Simulation summary

gas-phase protolysis TiCpCl3 + N2H4 → Ti(NH2NH)Cl3 + CpH by transition-state theory with Eckart tunneling on PW6B95-D3(BJ)//ωB97X-D3(BJ) (remark: the same calculation in ωB97M-V missed its lab check on rates) => log10 of the rate constant in cm³ molecule⁻¹ s⁻¹ (100 °C, high-pressure limit) -28.8, log10 of the rate constant in cm³ molecule⁻¹ s⁻¹ (200 °C, high-pressure limit) -26.1, log10 of the rate constant in cm³ molecule⁻¹ s⁻¹ (300 °C, high-pressure limit) -24.3, log10 of the rate constant in cm³ molecule⁻¹ s⁻¹ (400 °C, high-pressure limit) -22.9
Zn_Si defect near the interface between amorphous SiO2 and the amorphous InGaZnO4 beneath it, a-SiO2 side, 0.5 Å from interface 2, site with 4 O nearest neighbors by TASK (remark: one site in one model; includes a wider rearrangement of the stack; not converged with the cell's size; the same calculation in HSE06 missed its lab check) => transition level above valence band of amorphous InGaZnO4 (-1/-2) 0.42 eV
gas-phase abstraction Rh(EtCp)(chd) + H → Rh(cyclo[CH2CHCHCHCHCH])(EtCp) + H2, chd: 1,3-cyclohexadiene by ωB97X-D3(BJ) => C-H distance (reacting bond in the first reactant) 1.11 Å, C-H Mayer bond order (reacting bond in the first reactant) 0.94, Hirshfeld charge on the Rh in the first reactant 0.33 e, Hirshfeld charge on the C at the reaction site in the first reactant -0.08 e
non-crystalline La2Si2O7, reaction Si-O + NH3 → Si-NH2 + H-O of one molecule with one Si-O bond, local environment of one typical 1.61 Å bond: 4 O around the attacked Si, 1 Si and 2 La around the leaving O, whose remaining bonds make 95° and 139° with that bond by PBE0-D3(BJ) on r²SCAN+rVV10 geometries (remark: a learned potential made the glass) => computed gap of the cell at Γ (before the molecule comes) 6.96 eV, computed gap of the cell at Γ (with the molecule beside it, before it reacts) 6.91 eV
wurtzite AlN, S(N)-V(N) complex, charge -1, spin 1/2, about C1 symmetry, nucleus: N with 4 Al at 1.86 to 1.97 Å, 1.97 Å from the atom with the most spin by PBEsol on HSE06 geometries => isotropic ¹⁴N hyperfine coupling a 27.1 MHz, axial ¹⁴N hyperfine coupling b (A∥ = a + 2b) 2.30 MHz, quadrupole coupling eQVzz/h of ¹⁴N -0.28 MHz, net spin on the atom (in its Voronoi cell) 0.059 electrons
zinc-blende GaAs in F-43m, no. 216, Be(Ga)-V(As) complex, charge +2, C3v symmetry, local vibrational mode: the highest of 2, 2-fold degenerate by RPBE at r²SCAN's lattice => harmonic wavenumber (64-site cell, one k-point) 597 cm-1
cubic C in Fd-3m, no. 227, Ag(C), charge +2, spin 1/2, about C3v symmetry, nucleus: Ag with 12 C at 1.89 to 2.56 Å, part of the defect, 1.89 Å from the atom with the most spin by PBEsol on HSE06 geometries (remark: transition-metal guests' couplings missed their lab check; the orbital term is left out, and may be large) => axial ¹⁰⁷Ag hyperfine coupling b (A∥ = a + 2b) -33.9 MHz
reconstructed F-terminated amorphous Al2O3, recoil ejection of AlF from the surface, outward-normal kick to the whole AlF group incl. shared ligands, 3 Al-O and 1 F-Al bonds to the surface, Al 2.74 Å below the highest atom, 1.11 nm² cell, 0 K, one trajectory, 20.1 eV recoil, departing fragment = kicked atoms plus ligands that stayed on them, minus any that broke away by r²SCAN molecular dynamics (remark: a learned potential made the glass) => rise of the departing fragment (at 5.92 fs) 0.54 Å, rise of the departing fragment (at 12.05 fs) 1.06 Å, rise of the departing fragment (at 18.43 fs) 1.56 Å, rise of the departing fragment (at 24.96 fs) 2.02 Å, rise of the departing fragment (at 33.74 fs) 2.54 Å, rise of the departing fragment (at 43.86 fs) 3.02 Å